formula & space group & system & functional & nearest-neighbour Ge–Zn distance, charge state -2 [Å] & distance of the Ge atom from the lattice site, charge -2 [Å] \\
\hline
ZnTe & F-43m & Ge on Zn's site & HSE06 hybrid DFT & 2.42 & 0.92 \\